Simulation summary

- wurtzite AlN (space group P63mc): PET-OMat-S+D3(BJ) (machine-learned potential) E_form -1.56 eV per atom [expt.: formation enthalpy = -76.1 kcal/mol (298 K, dissociation pressure)]
- rhombohedral B₈N₄As₃P (space group No. 160): SevenNet-0 (machine-learned potential) (remark: doubtful: it relaxed to a cell whose proportions differ from the given one's by over 8%) E_form -0.09 eV per atom